Nb7Se12 (space group #12) by r2SCAN+rVV10 → exfoliation energy 25.9 meV/Å², exfoliation energy 43 meV/atom, exfoliation energy from a better stacking 27.7 meV/Å², layer states at Fermi level 0.50 per eV per atom, layer work function 5.77 eV
Bi2Se3 (space group #166) by r2SCAN+rVV10 → exfoliation energy 18.2 meV/Å², exfoliation energy 54 meV/atom, layer ionisation energy 6.20 eV